At the r²SCAN level, La₃Mg₃PdIn₂ [P6̄2m, #189] (remark: metallic, and in good metals electrons carry most of the heat) shows a bulk over shear modulus of 2.19, a longitudinal sound speed of 3.84 km/s, a transverse sound speed of 2.05 km/s, a mean sound speed of 2.29 km/s, a Debye temperature of 226 K and a minimum lattice thermal conductivity of 0.49 W/(m K).
According to r²SCAN, BaLa₂Ni₉ [R3̄m, #166] (remark: metallic, and in good metals electrons carry most of the heat) has a bulk over shear modulus of 3.10, a longitudinal sound speed of 4.35 km/s, a transverse sound speed of 2.07 km/s, a mean sound speed of 2.33 km/s, a Debye temperature of 278 K and a minimum lattice thermal conductivity of 0.76 W/(m K).